Computed values

Q: What does transition-state theory on ωB97M-V//r2SCAN+rVV10 give for the reaction O-H* + SiH3(NiPr2) → O-SiH3* + HNiPr2 (SiH3(NiPr2) = (diisopropylamino)silane) on a-SiO₂ with a surface OH coverage of 4.1 per nm² (surface cell area 1.45 nm², p = 10 Pa) (remark: r2SCAN+rVV10 missed its lab check on sticking probabilities; one patch of a glass that a learned potential made; the reference surface relaxed to a lower form; the slab has a lower form)?
A: The log10 of the net rate per site in s⁻¹, ignoring competing reactions (150 °C) is 4.3, the log10 of the net rate per site in s⁻¹, ignoring competing reactions (250 °C) is 4.0, the log10 of the net rate per site in s⁻¹, ignoring competing reactions (350 °C) is 3.1 and the log10 of the net rate per site in s⁻¹, ignoring competing reactions (450 °C) is 2.3.

Q: What does HSE06 ΔSCF on r2SCAN+rVV10 geometries give for a Cl atom (bonded to Mo) of intact adsorbed MoO2Cl2 on amorphous InGaZnO4 with 6.9 OH per nm² (coverage 0.86 per nm²) (remark: not checked against measurements; one small patch, and a learned potential made the glass; the surface is metastable, as it has a lower form; partly dissociated, with a bond stretched by over 18%; at best metastable, as a reacted form is lower; a bond of the surface opens)?
A: The core-level Cl 2p3/2 binding-energy shift (relative to Cl bonded to Mo in gaseous MoO2Cl2) is -2.97 eV.

Q: What does HSE06-D3(BJ)//r2SCAN+rVV10 give for the etch reaction ZrF4(s) + 4 HCl(g) → ZrCl4(g) + 4 HF(g) of ZrF₄ (bulk) (space group C2/c) (remark: only r2SCAN+rVV10 has a lab check's verdict)?
A: The overall reaction energy per atom removed is 2.84 eV.

Q: What does ωB97X-D3(BJ) give for the gas-phase oxidative addition Ru(CH3)Cp(CO) + NH3 → RuH(CH3)(NH2)Cp(CO) (remark: a species has a lower, rearranged form)?
A: The Hirshfeld charge on the Ru in the product is 0.41 e.

Q: What does r2SCAN on HSE06 geometries give for a vacancy–vacancy defect pair (V(Ga)–V(As)) in cubic gallium arsenide (charge state +1, total spin 1/2, point group approx. Cs) (remark: sensitive to the k-mesh)?
A: The net spin on all the As atoms is 0.86 electrons and the net spin on all the Ga atoms is 0.14 electrons.

Q: What does harmonic transition-state theory on r2SCAN+rVV10//rev-vdW-DF2 give for (CH₃)₂NNH₂* dissociation into N(CH₃)₂* and NH₂* on F-precovered Ir(111) (9.7 F/nm²) (1.03 nm² surface supercell) (remark: the same calculation in rev-vdW-DF2 missed its lab check on clean surfaces' barriers; the barrier may be too low, as DFT didn't follow the whole path)?
A: The log10 of the forward rate constant in s⁻¹ (200 °C) is 4.9, the log10 of the forward rate constant in s⁻¹ (300 °C) is 6.4, the log10 of the forward rate constant in s⁻¹ (400 °C) is 7.5 and the log10 of the backward rate constant in s⁻¹ (300 °C, per site at unit coverages) is 0.7.

Q: What does r2SCAN+rVV10//rev-vdW-DF2 give for C14 TiZn₂ (space group P6₃/mmc) (remark: only collinear orders in a small cell were searched)?
A: The net magnetic moment per formula unit is 1.37 μB and the largest atomic moment is 1.24 μB.

Task: estimate the transition-state theory on HSE06-D3(BJ)//r2SCAN+rVV10 result for bis(ethylcyclopentadienyl)ruthenium adsorbed on a full inhibitor layer of trichloro(propyl)silane (bound by Si(nPr)Cl3 + H* → SiC3H7Cl2* + HCl; 2.6 per nm²), less one molecule per cell, on a-Si₃N₄ with 4.3 NH₂/nm² and 4.3 NH/nm² (1.16 nm² surface unit cell) (remark: not checked against measurements; one patch of a glass that a learned potential made; the slab has a lower form; with estimated vibrations).
Answer: Arrhenius activation energy of molecular desorption (250 °C) 0.69 eV, log10 of the rate constant of molecular desorption in s⁻¹ (150 °C) 10.0, log10 of the rate constant of molecular desorption in s⁻¹ (250 °C) 11.6 and log10 of the rate constant of molecular desorption in s⁻¹ (350 °C) 12.7